Computed values

| Formula | Symmetry | Theory | net magnetization [μB per atom] |
|---|---|---|---|
| hexagonal CuAg₅ | P6̄2m, No. 189 | r²SCAN | 0.00 |